{"formula": "cubic U₃ReO₁₂", "sg": "#229", "xc": "r²SCAN", "formation energy [eV/atom]": -2.84}
{"formula": "(010) orthorhombic Fr₄RbBr₅ surface", "sg": "#71", "case": "10.9 Å slab", "xc": "r2SCAN+rVV10", "electron affinity [eV]": 1.35}